Calculated properties

Cu2InGaTe4 [I-42m, tetragonal] | PET-OMat-S (machine-learned potential) | elastic constant C44: 28.85 GPa | Poisson's ratio (Hill average): 0.306 | longitudinal speed of sound in a polycrystal: 3.543 km/s | transverse speed of sound in a polycrystal: 1.872 km/s | elastic Debye temperature: 201.4 K
CsMg2Cd2As3 [P-4m2, tetragonal] | PET-MAD-S 1.6+D3(BJ) (machine-learned potential) | elastic constant C44: 16.72 GPa | Poisson's ratio (Hill average): 0.223 | longitudinal speed of sound in a polycrystal: 3.537 km/s | transverse speed of sound in a polycrystal: 2.111 km/s | elastic Debye temperature: 233.2 K
TiCo4Cu [F-43m, cubic] | DFT-PBEsol | elastic constant C44: 95.25 GPa | largest spin moment on one atom: 1.125 μB | Poisson's ratio (Hill average): 0.308 | longitudinal speed of sound in a polycrystal: 6.005 km/s | transverse speed of sound in a polycrystal: 3.164 km/s | elastic Debye temperature: 467.1 K
Sr6IrO [P-31m, trigonal] | SevenNet-l3i5 (machine-learned potential) | elastic constant C44: 6.34 GPa | Poisson's ratio (Hill average): 0.363 | longitudinal speed of sound in a polycrystal: 3.117 km/s | transverse speed of sound in a polycrystal: 1.446 km/s | elastic Debye temperature: 142.4 K
Ag2ZnGeTe4 [I-42m] | PET-OMAD-S (machine-learned potential) | elastic constant C44: 24.15 GPa | Poisson's ratio (Hill average): 0.340 | longitudinal speed of sound in a polycrystal: 3.417 km/s | transverse speed of sound in a polycrystal: 1.683 km/s | elastic Debye temperature: 181.2 K
InGa3As3Sb [P3m1] | SOGGA | elastic constant C44: 26.33 GPa | Poisson's ratio (Hill average): 0.283 | Vickers hardness (empirical estimate): 4.709 GPa | longitudinal speed of sound in a polycrystal: 4.323 km/s | transverse speed of sound in a polycrystal: 2.378 km/s | elastic Debye temperature: 269.0 K
NaLi2LaP2 [P-3m1, trigonal] | PET-OMAD-S (machine-learned potential) | elastic constant C44: 43.18 GPa | Poisson's ratio (Hill average): 0.191 | longitudinal speed of sound in a polycrystal: 5.355 km/s | transverse speed of sound in a polycrystal: 3.309 km/s | elastic Debye temperature: 409.1 K
CrV2ZnN [P4/mmm, tetragonal] | DFT (r2SCAN) (remark: doubtful) | elastic constant C44: 71.81 GPa | largest spin moment on one atom: 2.253 μB
Pt2TeSe6 [P-31m] | DFT-PBEsol (remark: doubtful: differences from other cells or methods may come from unequal k-meshes, smearings or other settings) | elastic constant C44: 34.76 GPa
La5As4Sb [R-3m, rhombohedral] | SevenNet-l3i5 (machine-learned potential) | elastic constant C44: 43.49 GPa | Poisson's ratio (Hill average): 0.292 | longitudinal speed of sound in a polycrystal: 4.113 km/s | transverse speed of sound in a polycrystal: 2.229 km/s | elastic Debye temperature: 236.4 K
Y2Pt5Si2 [P4/mmm, tetragonal] | DFT (r2SCAN) | elastic constant C44: 88.08 GPa | Poisson's ratio (Hill average): 0.340 | longitudinal speed of sound in a polycrystal: 4.364 km/s | transverse speed of sound in a polycrystal: 2.148 km/s | elastic Debye temperature: 278.5 K
TiMoPbC [P63mc, hexagonal] | PET-OMat-S (machine-learned potential) | elastic constant C44: 50.04 GPa | Poisson's ratio (Hill average): 0.304 | longitudinal speed of sound in a polycrystal: 4.525 km/s | transverse speed of sound in a polycrystal: 2.401 km/s | elastic Debye temperature: 319.0 K
MoMnFeAl [F-43m, cubic] | vdW-DF-C09 | elastic constant C44: 140.8 GPa | Poisson's ratio (Hill average): 0.277 | longitudinal speed of sound in a polycrystal: 7.415 km/s | transverse speed of sound in a polycrystal: 4.117 km/s | elastic Debye temperature: 591.5 K
Mn6Bi2P [P-62m, hexagonal] | MACE-MPA-0 (machine-learned potential) | elastic constant C44: 54.89 GPa | Poisson's ratio (Hill average): 0.251 | longitudinal speed of sound in a polycrystal: 3.889 km/s | transverse speed of sound in a polycrystal: 2.242 km/s | elastic Debye temperature: 295.7 K
In5GaTe8 [I-4, tetragonal] | MACE-MPA-0 (machine-learned potential) | elastic constant C44: 7.28 GPa | Poisson's ratio (Hill average): 0.351 | longitudinal speed of sound in a polycrystal: 2.704 km/s | transverse speed of sound in a polycrystal: 1.296 km/s | elastic Debye temperature: 134.4 K
Ti5Cr3 [P4/mmm, tetragonal] | PET-OMat-S (machine-learned potential) | elastic constant C44: 11.42 GPa | Poisson's ratio (Hill average): 0.409 | longitudinal speed of sound in a polycrystal: 5.070 km/s | transverse speed of sound in a polycrystal: 1.989 km/s | elastic Debye temperature: 272.3 K